DFT results

[PBE+D3(BJ)] MoReS₂Se₂ (P6̄m2), under biaxial strain of +3.6% in the (0001) plane, other dimensions fixed: nearest-neighbor distance averaged over all atoms = 2.480 Å, min. Se–1NN distance = 2.530 Å, longest center-to-vertex distance in the Se coordination polyhedron = 2.530 Å